Simulation summary

- wurtzite GaN (P63mc, hexagonal), Cd-on-Ga substitution paired with a Zn-on-Ga substitution, charge -1, spin 1/2, about C1 symmetry, nucleus: Ga with 4 N at 1.91 to 1.95 Å, 1.91 Å from the atom with the most spin: r2SCAN on HSE06 geometries ⁶⁹Ga quadrupolar coupling constant C_Q -8.27 MHz, N↑ − N↓ in the atom's Voronoi cell -0.005 electrons